DFT results

r2SCAN+rVV10 run on otherwise clean AlN(11-20), reaction OH* → O* + H* (decomposition of an adsorbed fragment; the group's H moves to a surface N atom that is three or more bonds from its site, and its O atom bonds to a surface Al atom that is two bonds from its site) at two bonded surface atoms (Al-OH and N-H), A_cell = 1.07 nm² finished: zero-point correction to the activation barrier = -0.10 eV, zero-point correction to the reaction energy = 0.01 eV